RPBE//rev-vdW-DF2 gives the Ru(CO)2 adsorbate on Ru(10-11) (remark: the same calculation in rev-vdW-DF2 missed its lab check) an energy of formation from Ru(s), CH4(g), H2O(g) and H2(g) of 3.13 eV. HSE06 predicts that B_Ge–V_Si in zinc-blende SiGe (space group F-43m) (ordered alloy, ground-state structure in each charge state) (remark: not checked against measurements) has a relaxation volume in charge state 0 of -23.1 Å^3, a (dE_f/dε_∥)_min over orientations, (001) biaxial strain, tension positive, q = 0 of 126 meV/%, a largest (most positive or least negative) strain derivative of the formation energy among defect orientations, (001) biaxial tension, q = 0 of 223 meV/%, a dE_f/dε for uniaxial stress ∥ [110] (ε > 0 in tension, q = 0, min. over orientations) of 20 meV/% and a strain derivative of the defect formation energy for uniaxial stress along [110] (tensile strain positive), charge state 0, maximum over defect orientations of 194 meV/%. optB88-vdW//r2SCAN+rVV10 gives the reaction O-H* + Ru(cymene)(chd) → O-Ru(chd)(cymene·H)* (Ru(cymene)(chd) = (1,3-cyclohexadiene)(p-cymene)ruthenium) on a-SiO2 (4.1 OH/nm²) (A = 1.45 nm² per cell) (remark: r2SCAN+rVV10 missed its lab check on barriers; a lower path may exist; one patch of a glass that a learned potential made; the reference surface relaxed to a lower form; the slab has a lower form) a TS energy relative to separated reactants of -0.07 eV. r2SCAN + Boltzmann transport predicts that Al-terminated θ-CuAl2(110) with one adsorbed H atom per cell (cut with its top layer 1.35 Å above the next (Al) layer, termination variant 1, 163 Å² surface cell) (remark: this method missed its lab check on pure metals) has a non-specularity 1 − p of electron scattering (0 if specular) of 0.440, a resistivity increase due to surface scattering times film thickness, per surface, for thick films, averaged over the direction of current flow of 5.77 μΩ cm nm, a one surface's contribution to (ρ − ρ_0)d in a thick film with current along [001] of 4.66 μΩ cm nm, a one surface's contribution to (ρ − ρ_0)d in a thick film with current along [1-10] of 6.89 μΩ cm nm, a per-defect diffuse scattering cross section of 8.9 Å² and an increase in ρt over the clean surface, normalized to 1 defect per nm² of 1.16 μΩ cm nm.